Calculated properties

Q: What does hybrid DFT (HSE06) give for a Zr atom (bonded to 6 O at 2.13 to 2.74 Å; 1.7 Å from the defect's centre; 3.8 Å into the orthorhombic Hf0.5Zr0.5O2 from the interface) at an O vacancy (charge -2; 3.0 Å into the orthorhombic Hf0.5Zr0.5O2 from the interface) in a stack of (100)-oriented orthorhombic Hf0.5Zr0.5O2 on amorphous SiO2 (remark: one small model of the interface; the alloy is an ordered stand-in)?
A: The q_IAO(Zr) in the ground state is 1.12 e.